Calculated properties

* tetragonal TiRb3Cl4F2 (I4/mmm, No. 139): r2SCAN+rVV10 energy of formation -2.61 eV per atom
* MoSiSe3 (P-1): r2SCAN+rVV10 net moment 0.00 μB per atom
* spinel CdCr2S4 (Fd-3m): r2SCAN+rVV10 energy of formation -1.02 eV per atom
* LiSrP (Pnma): r2SCAN+rVV10 density 3.24 g/cm³, energy above competing phases -68 meV/atom, cohesive energy 3.53 eV/atom
* rhombohedral OsSrLi3N3 (R-3, No. 148): DFT (r2SCAN) energy of formation -0.55 eV per atom
* monoclinic SbTe5SI3 (P21/m, No. 11): r2SCAN+D4 density 5.25 g/cm³, states at Fermi level 0.254 per eV per atom
* monoclinic mercury(II) orthoborate (C2/m, No. 12): DFT (PBEsol) net moment 0.00 μB per atom
* orthorhombic RuPdK2O6 (Imma, No. 74): DFT (r2SCAN) largest atomic moment 0.94 μB, magnetisation 0.00 T, size of the spin polarisation at Fermi level 0.0 %, lead of parallel spins over the best other order -51 meV per magnetic atom